Calculated properties

According to HISS, P_Si–H complex near the SiO2/Si(001) interface (model 3) (3.4 Å from interface 1 on the Si side) (remark: one site in one model; shallow levels aren't counted) has a stable charge state at the Si VBM of 2 e and a stable charge state with the Fermi level at the conduction band minimum of Si of 0.00 e.